Simulation summary

A Pb dopant on a Pt site (PbPt) in L12 Pt3Co (substituted fraction x = 1/24) was studied in PBEsol, where its mean density of states in a window of roughly ±0.4 eV centred on EF equals 1.295 states/eV per atom, its spin polarization near the Fermi level equals -47.13 %, its net spin magnetisation per cell equals 21.49 μ_B and its highest spin magnetic moment among all atomic sites equals 1.921 μ_B.

Within PBEsol, a Mn dopant on a Cu site (MnCu) (site 2 of 3) in Zn4Cu3Ti (P4/mmm, No. 123) (substituted fraction x = 1/12) is found to have a ΔE_sub of -0.09 eV.

Within r2SCAN+D3(BJ), ZrSi3S8 (P-3m1, No. 164) is found to have a calculated density of 3.089 g/cm3, a mean NN distance of 2.353 angstrom, an a-axis lattice constant of 6.780 angstrom, a c of 5.834 angstrom, an average bond length from Si to its 6 closest atoms of 2.339 angstrom and an average bond length from Zr to its 6 closest atoms of 2.508 angstrom.

Within HSE06, chalcopyrite CdSiAs2 (I-42d, No. 122) is found to have a Voigt–Reuss–Hill shear modulus of 35.96 GPa, an aggregate Young's modulus Y (VRH) of 92.06 GPa, a c11 of 107.0 GPa, a c12 of 50.30 GPa, a c13 of 55.44 GPa and a c33 of 92.65 GPa.

Al2Ir3Y (P6/mmm, No. 191) was studied in PET-OMat-S (machine-learned potential), where its c44 equals 81.56 GPa, its ν_VRH equals 0.288, its isotropic aggregate VP equals 4.958 km s⁻¹, its isotropic aggregate VS equals 2.707 km s⁻¹ and its θD from elastic constants equals 348.5 K.

A (11-20) slab of Zn2Ca2SrSi2 (R-3m, No. 166) (slab thickness = 6.3 Å) was studied in r2SCAN+SOC, where its work function Φ equals 3.45 eV.

Within r2SCAN+SOC, a Sb dopant on an As site (SbAs) in AgRaLiAs2 (I-4m2, No. 119) (substituted fraction x = 1/10) (remark: doubtful: it includes the strain energy of another functional's geometry) is found to have a ΔE_sub of 0.19 eV.

Within r2SCAN, a (010) slab of CdMgO2 (Pmmn, No. 59) (slab thickness = 4.5 Å) is found to have an electron affinity χ of 3.29 eV.

Within r2SCAN, a B dopant on a Ge site (BGe) (site 3 of 5) in SnGe5 (P63mc, No. 186) (substituted fraction x = 1/40) is found to have an a-axis lattice constant of 4.066 angstrom, a c of 20.32 angstrom, a mean distance between the dopant and its 4 nearest neighbours of 2.203 angstrom and a relative change in volume per atom of -2.556 %.

Within r2SCAN, a P dopant on a S site (PS) (next to 6 Sr) in CaSr3S4 (P4/mmm, No. 123) (substituted fraction x = 1/16) is found to have a calculated widest band gap in the vicinity of the Fermi level of 2.101 eV and a calculated gap between the highest occupied and lowest unoccupied levels of 0.000 eV.

A (010) slab of Al2GaNiPd2Hf3 (Amm2, No. 38) (slab thickness = 18.2 Å) was studied in r2SCAN+rVV10, where its work function Φ equals 4.19 eV.

A (001) slab of Pd2Ta (I4/mmm, No. 139) (slab thickness = 8.4 Å) was studied in optPBE-vdW, where its calculated bandgap energy equals 0.00 eV.

Within SevenNet-l3i5 (machine-learned potential), a Hg dopant on an In site (HgIn) (site 2 of 2) in In3PtMg12 (P4/mmm, No. 123) (substituted fraction x = 1/6) is found to have a ΔE_sub of -0.19 eV.

Within PBEsol+D3, GaAlSeS (P3m1) is found to have a calculated smallest direct gap of 1.785 eV.

Within PBEsol+D3(BJ), the (110) surface of MgAuAg3 (Cmcm) (7.9 Å film) (remark: doubtful: the k-mesh, or the interpolation on it, may be too coarse) is found to have a work function Φ of 4.15 eV.

La3Cu2 (I4/mmm) was studied in MACE-MPA-0 (machine-learned potential), where its Voigt–Reuss–Hill shear modulus equals 17.68 GPa, its aggregate Young's modulus Y (VRH) equals 46.20 GPa, its c11 equals 64.03 GPa, its c12 equals 33.28 GPa, its c13 equals 27.86 GPa and its c33 equals 54.23 GPa.

Within r2SCAN, a neutral O vacancy (3-fold site) in Rb2Na2ThO4 (C2/m) (27-atom cell) is found to have a mean outward displacement of first-shell atoms from the defect site of 0.081 angstrom and a maximum host-atom displacement of 0.132 angstrom.

Al3CuIr2Ru2 (R-3m, No. 166) was studied in PBEsol, where its volume equals 13.1 Å³/atom.

Neutral antisite Au on the In sublattice (AuIn) (next to 3 Ag, 5 Au and 2 In) in In3Ag2Au3 (C2/m, No. 12) (24-atom supercell, referenced to the pure elements) was studied in r2SCAN+SOC (remark: doubtful: it includes the strain energy of another functional's geometry), where its ΔEf equals 0.34 eV.

A neutral vacant Ir site (VIr) in Zn4IrY (F-43m, No. 216) (cell size N_atoms = 24) was studied in WC, where its calculated gap between the highest occupied and lowest unoccupied levels equals 0.000 eV.

Neutral antisite Cd on the Mg sublattice (CdMg) (site 1 of 2) in Cd2Mg2Se3Te (Cm, No. 8) (32-atom supercell, referenced to the pure elements) was studied in PBEsol, where its ΔEf equals 1.18 eV.

A Pb dopant on an Ag site (PbAg) (14-fold site) in Sn2Ag6Sr (P4/mmm, No. 123) (substituted fraction x = 1/24) was studied in r2SCAN, where its a-axis lattice constant equals 4.687 angstrom, its c equals 9.192 angstrom, its mean distance between the dopant and its 14 nearest neighbours equals 3.096 angstrom and its relative change in volume per atom equals 1.469 %.

A Sb dopant on a Hg site (SbHg) in HHgOF (P212121, No. 19) (substituted fraction x = 1/8) was studied in rev-vdW-DF2 (remark: doubtful: it includes the strain energy of another functional's geometry), where its ΔE_sub equals -1.30 eV.

A (100) slab of In4Co2Sc5 (Pbam, No. 55) (slab thickness = 7.5 Å) was studied in r2SCAN+rVV10, where its surface formation energy equals 1.50 J m⁻².

A (100) slab of Ga2BN2P (Imm2, No. 44) (slab thickness = 9.6 Å) was studied in PBEsol+D3(BJ), where its IP equals 5.24 eV.

Ga3AlAu2Rh4Mn2Ti4 (Fmm2, No. 42) was studied in r2SCAN, where its enthalpy of formation equals -0.62 eV/atom.

Neutral antisite In on the Zr sublattice (InZr) (site 1 of 2) in InZr3 (I4/mmm, No. 139) (in the zirconium-rich limit, using a cell of 36 atoms) was studied in r2SCAN, where its ΔEf equals 1.04 eV.

Within HSE06, a Hf dopant on a vanadium site (Hf_V) (next to 4 Ti and 4 V) in IrV2Ti (F-43m, No. 216) (substituted fraction x = 1/16) is found to have a mean density of states in a window of roughly ±0.4 eV centred on EF of 0.650 states/eV per atom.

A sheet of VSn2S6 (R-3) (1 layer) was studied in r2SCAN, where its mean density of states in a window of roughly ±0.2 eV centred on EF equals 0.348 states/eV per atom.

Within LDA, a neutral Al vacancy (next to 1 P and 3 Sb) in GaAlPSb (P3m1) (48-atom cell) (remark: doubtful) is found to have a net spin magnetisation per cell of 0.000 μ_B and a highest spin magnetic moment among all atomic sites of 0.000 μ_B.

ZnSrAsF (P4/nmm, No. 129) was studied in TASK, where its calculated smallest direct gap equals 1.596 eV.

Within r2SCAN, HgCdBeS3 (P3m1, No. 156) is found to have a conduction-band effective mass of 0.16 mₑ.